Computed values

Task: estimate the SevenNet-l3i5 (machine-learned potential) result for Sr4HgPb2 [R-3m].
Answer: wavenumber of the lowest-lying optical phonon at the Brillouin zone centre (negative if imaginary) 35.66 cm^-1

Q: What does PET-OMat-S (machine-learned potential) give for Cu2SnS2Te [Imm2]?
A: The wavenumber of the lowest-lying optical phonon at the Brillouin zone centre (negative if imaginary) is 53.28 cm^-1.